First-principles data

CuNiSbS<sub>3</sub> (P2<sub>1</sub>2<sub>1</sub>2<sub>1</sub>) | r2SCAN | net magnetic moment μ: 0.00 μB/atom
Ca3V2O8 (C2/m) | HSE06, of the electrons alone, at long wavelengths | birefringence magnitude: 0.065 | index of refraction: 1.852 [observed: Ca3V2O8 (R3c): refractive index 1.89 (single crystal, about 2% Nd)]